Calculated properties

formula	symmetry	system	theory	remark	result
SiGe₉	I-4m2, #119	under uniaxial strain of -1.6% in the [110] direction	LDA	-	ΔE vs. the undeformed cell 1.862 meV atom⁻¹; uniaxial tensile stress (negative in compression) -1.709 GPa
Bi2O2S	P-3m1	+1% biaxial strain in the (0001) plane	PET-OMat-S (machine-learned potential)	-	ΔE vs. the undeformed cell 1.480 meV atom⁻¹; mean in-plane stress σ∥ (positive = tensile) 1.246 GPa
GaAl₃N₂P₂	P3m1, #156	+4.5% biaxial (0001) strain at constant perpendicular cell length	WC	-	ΔE vs. the undeformed cell 44.73 meV atom⁻¹; mean in-plane stress σ∥ (positive = tensile) 9.544 GPa
InAl3P2As2	R3m	-1% biaxial strain in the (0001) plane	PBEsol+D3(BJ)	-	ΔE vs. the undeformed cell 2.357 meV atom⁻¹; mean in-plane stress σ∥ (positive = tensile) -1.691 GPa
Mn₂Ge	P6₃/mmc, #194	[0001], [11-20] shear strain component = +4.5%	MACE-MPA-0 (machine-learned potential)	-	ΔE vs. the undeformed cell 3.080 meV atom⁻¹; shear stress τ 1.673 GPa
Ag₂InBS₄	I-4, #82	+1% (001) biaxial strain	r2SCAN+D3(BJ)	-	ΔE vs. the undeformed cell 0.790 meV atom⁻¹; mean in-plane stress σ∥ (positive = tensile) 0.632 GPa
4H-silver	-	-1% (0001) biaxial strain	EAM (force field)	-	ΔE vs. the undeformed cell 2.202 meV atom⁻¹; mean in-plane stress σ∥ (positive = tensile) -2.110 GPa
CoIr₃Sb₄Te₄	R3, #146	-2.4% (0001) biaxial strain	r2SCAN	-	ΔE vs. the undeformed cell 21.08 meV atom⁻¹; mean in-plane stress σ∥ (positive = tensile) -6.753 GPa
B₄PAsSb₂	Amm2, #38	-1.5% (010) biaxial strain	r2SCAN	-	ΔE vs. the undeformed cell 7.222 meV atom⁻¹; mean in-plane stress σ∥ (positive = tensile) -5.088 GPa
ZnGa2STe2Se	P1	-1.6% biaxial strain in the (100) plane	r2SCAN	-	ΔE vs. the undeformed cell 3.361 meV atom⁻¹; mean in-plane stress σ∥ (positive = tensile) -1.278 GPa
BeGeN₂	I-42d, #122	+2.4% biaxial (001) strain at constant perpendicular cell length	LDA	-	ΔE vs. the undeformed cell 14.06 meV atom⁻¹; mean in-plane stress σ∥ (positive = tensile) 10.63 GPa
MgZnO2	I41/amd	-1.5% biaxial strain in the (001) plane	WC	-	ΔE vs. the undeformed cell 4.428 meV atom⁻¹; mean in-plane stress σ∥ (positive = tensile) -5.253 GPa
CaB₂SiO₆	R-3, #148	-1% (11-20) biaxial strain	PBEsol	-	ΔE vs. the undeformed cell 1.785 meV atom⁻¹; mean in-plane stress σ∥ (positive = tensile) -3.082 GPa
Hf4PtPd	P4/mmm	+2.4% uniaxial strain along [001], other dimensions held	r2SCAN	doubtful	ΔE vs. the undeformed cell 5.894 meV atom⁻¹
InAlP₂	P-4m2, #115	+1.5% (110) biaxial strain	LDA	-	ΔE vs. the undeformed cell 3.176 meV atom⁻¹; mean in-plane stress σ∥ (positive = tensile) 1.586 GPa
CdN₆	C2, #5	+2.4% strain along the [100] axis, no transverse cell relaxation	PBEsol	-	ΔE vs. the undeformed cell 1.126 meV atom⁻¹; uniaxial tensile stress (negative in compression) 1.011 GPa
ScGaAlN₃	P3m1, #156	+0.75% (0001) biaxial strain	vdW-DF-C09	-	ΔE vs. the undeformed cell 1.858 meV atom⁻¹; mean in-plane stress σ∥ (positive = tensile) 4.003 GPa
SnGe₂Si₅	Pmm2, #25	-3.6% biaxial (100) strain at constant perpendicular cell length	OFR2	-	ΔE vs. the undeformed cell 42.09 meV atom⁻¹; mean in-plane stress σ∥ (positive = tensile) -8.439 GPa
aluminum phosphate (AlPO₄)	P2₁, #4	-1.2% (001) biaxial strain	r2SCAN+D3(BJ)-ATM	-	ΔE vs. the undeformed cell 0.527 meV atom⁻¹; mean in-plane stress σ∥ (positive = tensile) -0.473 GPa
MgCdPt₂In₂	P-4m2, #115	-1% (001) biaxial strain	HSEsol	doubtful	ΔE vs. the undeformed cell 0.941 meV atom⁻¹
chalcopyrite ZnSnAs2	I-42d	-0.8% uniaxial strain along [001]	vdW-DF2	-	ΔE vs. the undeformed cell 0.262 meV atom⁻¹; uniaxial tensile stress (negative in compression) -0.357 GPa
RbAuC₂	P4/mmm, #123	under uniaxial strain of -4.5% in the [001] direction	PET-OMat-S+D3(BJ) (machine-learned potential)	-	ΔE vs. the undeformed cell 70.79 meV atom⁻¹; uniaxial tensile stress (negative in compression) -21.08 GPa
rutile GeO2	P42/mnm	+5.4% shear strain between [001] and [100]	AM05	-	ΔE vs. the undeformed cell 11.53 meV atom⁻¹; shear stress τ 6.932 GPa
BaHgAsH	P4/nmm, #129	-1.5% (001) biaxial strain	HSE06	doubtful: it relaxed to a cell whose proportions differ from the given one's by over 8%	ΔE vs. the undeformed cell 2.182 meV atom⁻¹; mean in-plane stress σ∥ (positive = tensile) -1.090 GPa
strontium orthogermanate (Sr₂GeO₄)	I4/mmm, #139	+2% biaxial (001) strain at constant perpendicular cell length	PET-MAD-S 1.6 (machine-learned potential)	-	ΔE vs. the undeformed cell 8.521 meV atom⁻¹; mean in-plane stress σ∥ (positive = tensile) 4.973 GPa
MgLi₂SiTe₄	I-42m, #121	under uniaxial strain of +2% in the [100] direction	r2SCAN+SOC	-	ΔE vs. the undeformed cell 0.887 meV atom⁻¹; uniaxial tensile stress (negative in compression) 0.481 GPa
rock-salt tin selenide	Fm-3m, #225	under uniaxial strain of -4.5% in the [111] direction	optPBE-vdW	-	ΔE vs. the undeformed cell 8.342 meV atom⁻¹; uniaxial tensile stress (negative in compression) -1.974 GPa
Pd2In3	P-3m1	-2.4% biaxial strain in the (0001) plane	PBEsol	doubtful: the k-mesh, or the interpolation on it, may be too coarse	ΔE vs. the undeformed cell 13.04 meV atom⁻¹; mean in-plane stress σ∥ (positive = tensile) -4.851 GPa
B1 aluminum nitride	-	under uniaxial strain of +1.6% in the [111] direction	r2SCAN	-	ΔE vs. the undeformed cell 4.556 meV atom⁻¹; uniaxial tensile stress (negative in compression) 11.35 GPa
SrLi₂SiTe₄	I-42m, #121	+2.4% (001) biaxial strain	PBEsol	-	ΔE vs. the undeformed cell 5.328 meV atom⁻¹; mean in-plane stress σ∥ (positive = tensile) 1.194 GPa
CsPbInCl6	P312	-0.8% uniaxial strain along [11-20]	MACE-MPA-0 (machine-learned potential)	-	ΔE vs. the undeformed cell 0.092 meV atom⁻¹; uniaxial tensile stress (negative in compression) -0.091 GPa
Mg₃HgSe₄	P-43m, #215	+2.4% (111) biaxial strain	PBEsol	-	ΔE vs. the undeformed cell 7.569 meV atom⁻¹; mean in-plane stress σ∥ (positive = tensile) 1.881 GPa